Task: estimate the r2SCAN+rVV10 result for amorphous Ti56Ta37Lu7 oxide (remark: a learned potential made the glass).
Answer: Cahill–Pohl κ_min at 300 K 0.91 W/(m·K), Cahill-Pohl minimum thermal conductivity at high temperature 1.0 W/(m·K), longitudinal wave velocity 4.68 km/s and transverse speed of sound 2.51 km/s

Task: estimate the r2SCAN+rVV10 result for ZnSnWOx glass (Zn:Sn:W = 53:34:13) (remark: a learned potential made the glass).
Answer: Cahill–Pohl κ_min at 300 K 0.89 W/(m·K), Cahill-Pohl minimum thermal conductivity at high temperature 0.98 W/(m·K), longitudinal wave velocity 4.70 km/s and transverse speed of sound 2.42 km/s

Q: What does r2SCAN+rVV10 give for zirconium hafnium silicon oxide glass (Zr0.73Hf0.19Si0.08O2) (remark: a learned potential made the glass)?
A: The Cahill–Pohl κ_min at 300 K is 1.0 W/(m·K), the Cahill-Pohl minimum thermal conductivity at high temperature is 1.2 W/(m·K), the longitudinal wave velocity is 5.56 km/s and the transverse speed of sound is 2.93 km/s.

Task: estimate the r2SCAN+rVV10 result for HfTaZrOx glass (Hf:Ta:Zr = 57:37:6) (remark: a learned potential made the glass).
Answer: Cahill–Pohl κ_min at 300 K 0.83 W/(m·K), Cahill-Pohl minimum thermal conductivity at high temperature 0.90 W/(m·K), longitudinal wave velocity 4.38 km/s and transverse speed of sound 2.27 km/s